Hf3MnIr2 (P4/mmm) by HSE06 → DOS within ~0.2 eV of E_F 0.377 states/eV per atom
HfZr3S4Se4 (P1), neutral Zr vacancy (site 3 of 3), 24-atom cell, from the pure elements by vdW-DF (remark: doubtful: it includes the strain energy of another functional's geometry) → energy of formation 6.8 eV
Ga3InSe3S (Pm, monoclinic), 2D form, 2 layers by SCAN+rVV10 → calculated smallest direct gap 1.894 eV
In4P3As (I212121, orthorhombic), germanium-on-arsenic substitution (GeAs), 1 in 4 by LDA (remark: doubtful) → net μ_spin per cell 0.004 μ_B, largest atomic spin magnetic moment 0.000 μ_B
Pt3Cr (I4/mmm, tetragonal), neutral platinum on the chromium site (PtCr), 32-atom cell by r2SCAN → DOS within ~0.4 eV of E_F 0.985 states/eV per atom, electron spin polarization in an energy window around E_F 6.26 %, net μ_spin per cell 2.562 μ_B, largest atomic spin magnetic moment 3.188 μ_B
PtKRbTe2 (Imm2, orthorhombic) by PET-OMat-S (machine-learned potential) → average volume per atom 35 A^3/atom
SnPo (F-43m), (110) surface, 10.2 Å film by HSE12 (remark: doubtful: this k-mesh is coarse for a metal) → conduction band minimum below the vacuum level 4.0 eV
MoW2Ta (P4mm, tetragonal), (110) surface plane, 4.5 Å film by r2SCAN → DOS within ~0.2 eV of E_F 1.162 states/eV per atom
TiRhCu2 (I4/mmm) by WC → average volume per atom 13 A^3/atom
Pb4Se3Te (Imm2, orthorhombic), (100) surface plane, 9.3 Å film by r2SCAN → conduction band minimum below the vacuum level 3.7 eV
MnTiO4 (P21/c, monoclinic), nitrogen-on-oxygen substitution (NO) (next to 1 Mn and 2 Ti), 1 in 24 by HSE06 → substitutional energy 4.5 eV
ZnTi3CN (P-3m1, trigonal), silicon-on-carbon substitution (SiC), 1 in 8 by HSE06 → DOS within ~0.4 eV of E_F 0.302 states/eV per atom
Mn2Fe2Co (Cm) by PBEsol → calculated band gap 0.0 eV
Ti4MnCu (P4/mmm) by PBEsol+DMFT → largest long-lived d-shell local moment in the paramagnetic state 0.419 μ_B, largest instantaneous d-shell magnetic moment 1.869 μ_B
FePd3Cu (Cmcm), (001) surface, 7.7 Å film by r2SCAN → net spin moment 0.9 μB/atom
SnF3 (Fm-3m, cubic), (001) surface plane, 8.7 Å film by LDA → conduction band minimum below the vacuum level 4.7 eV